Task: estimate the PBEsol+DMFT result for NaSr2RuO6 (sodium strontium ruthenium oxide) in P21/c.
Answer: largest lasting moment of a d shell in the paramagnet 0.588 μB and largest instantaneous moment of a d shell 1.764 μB

Q: What does PBEsol+DMFT give for intermetallic MnAgAl2 in P4/mmm?
A: The largest lasting moment of a d shell in the paramagnet is 2.470 μB and the largest instantaneous moment of a d shell is 2.899 μB.

Task: estimate the PBEsol+DMFT result for a neutral vacancy on the titanium sublattice (V_{Ti}) in intermetallic Ti2Ir2Sn in P4/mbm (30-atom host supercell).
Answer: largest lasting moment of a d shell in the paramagnet 0.107 μB and largest instantaneous moment of a d shell 1.570 μB

Q: What does PBEsol+DMFT give for the L21 HfNi2Sn(110) surface (t_film = 4.4 Å)?
A: The largest lasting moment of a d shell in the paramagnet is 0.057 μB, the largest instantaneous moment of a d shell is 1.009 μB and the mass enhancement of the quasiparticles is 1.146.

Q: What does PBEsol+DMFT give for the (010) surface of Cr5NiS8 (chromium nickel sulfide) in P-1 (t_film = 10.3 Å) (remark: not the ground state)?
A: The largest lasting moment of a d shell in the paramagnet is 1.808 μB and the largest instantaneous moment of a d shell is 2.470 μB.

Q: What does PBEsol+DMFT give for intermetallic Ni7Sn in Fm-3m?
A: The largest lasting moment of a d shell in the paramagnet is 0.311 μB and the largest instantaneous moment of a d shell is 1.054 μB.

Task: estimate the PBEsol+DMFT result for a film, in (0001) orientation, of intermetallic Fe2Co3 (≈8-Å-thick layer, film plane {111} in the underlying cubic frame, outermost Co exchanged for Ni).
Answer: largest lasting moment of a d shell in the paramagnet 2.578 μB and largest instantaneous moment of a d shell 2.779 μB

Q: What does PBEsol+DMFT give for a neutral La vacancy in La2PdZnO6 in R-3 (30-atom cell)?
A: The largest lasting moment of a d shell in the paramagnet is 0.096 μB and the largest instantaneous moment of a d shell is 1.191 μB.